Calculated properties

According to HSE06, niobium at the tantalum position (NbTa) in TaCs2ClBr5 (space group I4mm) (sublattice concentration 1/4) has a density of states within about 0.4 eV of the Fermi level of 0.414 states/eV per atom. According to AM05, Cu4AuZr (space group F-43m) has a density of states within about 0.4 eV of the Fermi level of 0.444 states/eV per atom. At the optPBE-vdW level, a neutral Nb vacancy (next to 12 Mn and 4 Nb) in Nb3Mn8Si (space group P3m1) (36-atom cell) (remark: doubtful) shows a density of states within about 0.4 eV of the Fermi level of 1.337 states/eV per atom, a spin polarisation near the Fermi level of 5.45 %, a net spin moment of the cell of 3.333 μB and a largest spin moment on one atom of 1.344 μB. At the PBEsol level, Co4CuAg5Al4 (space group P-1) shows a density of states within about 0.4 eV of the Fermi level of 0.757 states/eV per atom. According to HSE06, ruthenium at the iridium position (Ru_Ir) in tetragonal IrV (sublattice concentration 1/16) (remark: doubtful: the cells may differ in a second way, such as a distortion that only some of them made, so their differences needn't come from the stated change) has a density of states within about 0.4 eV of the Fermi level of 0.544 states/eV per atom. At the r²SCAN+D3(BJ) level, P substituting for Te (6-fold site) in hexagonal Sb2Te (space group P-3m1) (1 in 12) shows a density of states within about 0.4 eV of the Fermi level of 0.158 states/eV per atom. According to PBEsol, germanium at the aluminum position (GeAl) in AlPd (space group P2_13) (sublattice concentration 1/16) has a density of states within about 0.4 eV of the Fermi level of 0.213 states/eV per atom. At the MGGAC level, indium at the magnesium position (InMg) (11-fold site) in Ag4Mg6Ba (space group P-6m2) (sublattice concentration 1/18) shows a density of states within about 0.4 eV of the Fermi level of 0.508 states/eV per atom. According to HSE06, palladium at the ruthenium position (PdRu) in RuCeSi3 (space group I4mm) (sublattice concentration 1/5) has a density of states within about 0.4 eV of the Fermi level of 0.525 states/eV per atom. According to PBEsol, gallium at the cobalt position (GaCo) (site 4 of 4) in CuCo7 (space group R-3m) (14.3% Ga substitution) has a density of states within about 0.4 eV of the Fermi level of 0.965 states/eV per atom, a spin polarisation near the Fermi level of -58.40 %, a net spin moment of the cell of 9.462 μB and a largest spin moment on one atom of 1.698 μB. At the OFR2 level, 1T-NbSe2 shows a density of states within about 0.4 eV of the Fermi level of 0.552 states/eV per atom. At the HSE06 level, rhenium at the manganese position (ReMn) in Fe4MnB2P (space group Fmmm) (sublattice concentration 1/4) shows a density of states within about 0.4 eV of the Fermi level of 0.319 states/eV per atom, a spin polarisation near the Fermi level of -23.29 %, a net spin moment of the cell of 47.18 μB and a largest spin moment on one atom of 3.080 μB.